manganese ditelluride (R-3m), (0001) plane strained biaxially by -1.6% by r²SCAN+rVV10 => mean density of states in a window of roughly ±0.2 eV centred on EF 0.419 states/eV per atom, spin polarization around the Fermi energy 65.40 %, largest local spin magnetic moment μ_spin 3.628 μ_B, strain energy Es 3.234 meV/atom, average in-plane normal stress (+ tensile, − compressive) -1.181 GPa [expt.: unstrained MnTe2 (pyrite, Pa-3): ordered moment 5 μB (for Mn)]
Co2CuIn2 (I4/mmm) by vdW-DF-cx+SOC (remark: doubtful) => mean density of states in a window of roughly ±0.2 eV centred on EF 0.895 states/eV per atom
Ba2NiCuAs2 (P-6m2), lattice parameters set to Sr2NiCuAs2 values by PBEsol+SOC => mean density of states in a window of roughly ±0.2 eV centred on EF 0.602 states/eV per atom
Sn3S (Pmm2) by r2SCAN (remark: doubtful) => mean density of states in a window of roughly ±0.2 eV centred on EF 0.336 states/eV per atom, mean Fermi speed 8.226 10⁵ m/s
Cs2NaVI6 (P-3m1) by PBEsol (remark: doubtful: the average over energy may be far from the value at the Fermi level itself, and can even change the other way) => mean density of states in a window of roughly ±0.2 eV centred on EF 0.704 states/eV per atom
Fe3GaSn2 (P6/mmm) by TASK (remark: not the ground state) => mean density of states in a window of roughly ±0.2 eV centred on EF 0.366 states/eV per atom, spin polarization around the Fermi energy -32.63 %, largest local spin magnetic moment μ_spin 2.554 μ_B
ordered Zr0.5Ti0.5FeIrGa (P-4m2) by optB86b-vdW => mean density of states in a window of roughly ±0.2 eV centred on EF 0.192 states/eV per atom
Sb4GaN4As (I-4m2) by SCAN (remark: doubtful) => mean density of states in a window of roughly ±0.2 eV centred on EF 0.343 states/eV per atom
NiAs-type zirconium monotelluride by WC => mean density of states in a window of roughly ±0.2 eV centred on EF 0.406 states/eV per atom
HfNbCSn (P-3m1) by SOGGA => mean density of states in a window of roughly ±0.2 eV centred on EF 0.353 states/eV per atom
Sc4AuAg2Cd (R-3m), +1% axial strain in the [0001] direction by PBEsol => mean density of states in a window of roughly ±0.2 eV centred on EF 0.891 states/eV per atom, strain energy Es 0.892 meV/atom, σ (uniaxial, tension positive) 1.354 GPa
Mn3SiTe4 (I-42m) by HSE06 (remark: not the ground state) => mean density of states in a window of roughly ±0.2 eV centred on EF 0.331 states/eV per atom, spin polarization around the Fermi energy 0.66 %, largest local spin magnetic moment μ_spin 4.416 μ_B